Computed values

H-covered Si(001)-2×1, reaction GaCH3(g) + H* → GaH(CH3)* (insertion in a surface bond) at a surface Ge atom next to Ge, 2.36 nm² cell | r²SCAN+rVV10 | post-reaction bond distance R(Ga-Ge) of the newly formed bond: 2.43 angstrom | post-reaction bond distance R(Ga-H) of the newly formed bond: 1.56 angstrom